Computed values

PBE0-D3(BJ) run on gaseous GaMe2(OiPr) finished: dipole moment = 1.54 D, HOMO energy = -7.43 eV, computed HOMO-LUMO gap = 7.00 eV, zero-point energy = 444.9 kJ/mol, standard entropy at 298 K = 447 J/(mol K), harmonic wavenumber of the strongest infrared band = 1166 cm-1
ωB97M-V without VV10//ωB97X-D3(BJ) run on gaseous GeMe3(NH2), name: aminotrimethylgermane finished: dipole moment = 1.02 D
scalar-relativistic r2SCAN run on free pair of neutral krypton and niobium atoms, lowest state found, a positive value means Nb is the positive end of the dipole finished: dipole moment (1.3 Å apart) = -0.43 D, dipole moment (1.4 Å apart) = -0.12 D, dipole moment (1.5 Å apart) = -0.16 D, dipole moment (1.6 Å apart) = -0.35 D, dipole moment (1.8 Å apart) = -0.76 D, dipole moment (2 Å apart) = -1.13 D
PBE0-D3(BJ) run on gaseous [AlH2Cl]2 finished: dipole moment = 1.44 D, HOMO energy = -8.87 eV, computed HOMO-LUMO gap = 7.85 eV, zero-point energy = 86.7 kJ/mol, standard entropy at 298 K = 357 J/(mol K), harmonic wavenumber of the strongest infrared band = 1602 cm-1
scalar-relativistic r2SCAN run on free pair of neutral palladium and platinum atoms, lowest state found, a positive value means Pt is the positive end of the dipole finished: dipole moment (0.4 Å apart) = 0.01 D, dipole moment (0.45 Å apart) = -0.08 D, dipole moment (0.5 Å apart) = -0.84 D, dipole moment (0.6 Å apart) = -0.05 D, dipole moment (0.7 Å apart) = -0.66 D, dipole moment (0.8 Å apart) = -0.55 D
PBE0-D3(BJ) run on gaseous AlBrCl2 finished: dipole moment = 0.26 D, HOMO energy = -8.96 eV, computed HOMO-LUMO gap = 7.39 eV, zero-point energy = 11.6 kJ/mol, standard entropy at 298 K = 334 J/(mol K)
scalar-relativistic r2SCAN run on an isolated pair of neutral V and Hg atoms, lowest electronic state found, positive if the Hg end is positive finished: dipole moment (2.2 Å apart) = 0.11 D, dipole moment (2.4 Å apart) = -0.68 D, dipole moment (2.6 Å apart) = -0.72 D
PBE0-D3(BJ) run on gaseous Hf(iBu)(NMe2)3 finished: dipole moment = 1.50 D, HOMO energy = -6.02 eV, computed HOMO-LUMO gap = 5.71 eV, zero-point energy = 955.1 kJ/mol, standard entropy at 298 K = 650 J/(mol K), harmonic wavenumber of the strongest infrared band = 2968 cm-1